| formula | space group | method | remark | density of states N(E) averaged over approximately E_F ± 0.2 eV [states/eV per atom] |
|---|---|---|---|---|
| GaSbSeTe2 | Imm2 | DFT-PBEsol | doubtful | 0.347 |